| Formula | Space group | Method | Result |
|---|---|---|---|
| Sr$_{4}$TiN$_{4}$ | P$\bar{1}$, triclinic | the study of doping limits (r²SCAN, against HSE06's band edges) | E$_{C}$ − E$_{F}$ at the n-type doping limit -0.33 eV; p-type Fermi-level pinning energy above the valence-band maximum 0.33 eV; lower of the n-type and p-type doping limits -0.33 eV |
| ordered Mg$_{0.75}$Hg$_{0.25}$Te | P$\bar{4}$3m, cubic | the study of doping limits (r²SCAN+rVV10, against HSE06's band edges) | E$_{C}$ − E$_{F}$ at the n-type doping limit 0.03 eV; p-type Fermi-level pinning energy above the valence-band maximum 0.36 eV; lower of the n-type and p-type doping limits 0.03 eV |
| chalcopyrite AgGaS$_{2}$ | - | the study of doping limits (r²SCAN, against HSE06's band edges) | E$_{C}$ − E$_{F}$ at the n-type doping limit 0.614 eV; p-type Fermi-level pinning energy above the valence-band maximum -0.15 eV |
| Cu2ZnGeSe2S2 | C2 | the study of doping limits (r²SCAN, against HSE06's band edges) | E$_{C}$ − E$_{F}$ at the n-type doping limit 0.58 eV; p-type Fermi-level pinning energy above the valence-band maximum 0.11 eV |
| AgSn$_{12}$Si$_{16}$P$_{3}$ | P1, triclinic | the study of doping limits (r²SCAN, against HSE06's band edges) | E$_{C}$ − E$_{F}$ at the n-type doping limit 0.80 eV; p-type Fermi-level pinning energy above the valence-band maximum 0.28 eV |
| CdGa$_{4}$Sb$_{4}$S | R3m, rhombohedral | the study of doping limits (r²SCAN, against HSE06's band edges) | E$_{C}$ − E$_{F}$ at the n-type doping limit -0.115 eV; p-type Fermi-level pinning energy above the valence-band maximum -0.62 eV |
| Cu$_{2}$HgSiSe$_{2}$S$_{2}$ | C2, monoclinic | the study of doping limits (r²SCAN, against HSE06's band edges) | E$_{C}$ − E$_{F}$ at the n-type doping limit 0.456 eV; p-type Fermi-level pinning energy above the valence-band maximum 0.03 eV |
| Rb$_{2}$CdGeTe$_{4}$ | I$\bar{4}$2m, tetragonal | the study of doping limits (r²SCAN, against HSE06's band edges) | E$_{C}$ − E$_{F}$ at the n-type doping limit 0.06 eV |